Sc4N (I-43m, #217) | r2SCAN | formation energy: -0.78 eV per atom